{"compound": "NiCo2Si6", "space_group": "No. 139", "system": "under biaxial strain of -2% in the (001) plane", "method": "PET-OMat-S (machine-learned potential)", "energy relative to the unstrained structure [meV atom⁻¹]": 5.917, "direction-averaged in-plane stress σip (positive for tension) [GPa]": -3.668}